Within vdW-DF3-opt2, a Ni-on-Pt substitution in C15 LaPt2 in Fd-3m, No. 227 (1/16 substitution) is found to have a density of states within about 0.4 eV of the Fermi level of 0.536 states/eV per atom.
A neutral Pd-on-Zr antisite (14-fold site) in Zr3Pd4P4 in Immm, No. 71 (pure-element reservoirs, 33-atom supercell) was studied in HSE06 (remark: doubtful: it includes the strain energy of another functional's geometry), where its formation energy equals 2.94 eV.
Within PBEsol, Mn2Fe4Co(11-20) surface in R3m, No. 160 (thickness t = 4.9 Å) (remark: doubtful) is found to have a work function of 4.17 eV.
Sn4GeS4Se6 in Cm was studied in PET-MAD-S 1.6+D3(BJ) (machine-learned potential) (remark: without LO-TO splitting), where its highest zone-center phonon equals 323 cm-1.
Within r2SCAN, SrCuIn3 in I4mm is found to have a density of states within about 0.2 eV of the Fermi level of 0.362 states/eV per atom.
YSc3In2N6 in C2, No. 5 was studied in mBEEF, where its calculated widest gap near the Fermi level equals 2.040 eV and its calculated gap between filled and empty levels equals 2.040 eV.
A neutral Pd-on-Sc antisite (site 2 of 2) in Sc3Pd12Sb in P4/mmm, No. 123 (simulation box of 32 atoms) was studied in r2SCAN, where its mean outward shift of the defect site's first shell of neighbours equals -0.014 Å and its largest shift of a host atom equals 0.191 Å.
IrCo4(101) surface in I4/m, No. 87 (thickness t = 8.9 Å) was studied in r2SCAN, where its magnetic moment equals 1.76 μB/atom.